DFT results

the BeLiBO3 (010) surface (P-1, No. 2) (7.9 Å film) was studied in DFT-PBEsol, where its surface energy equals 1.34 J/m2.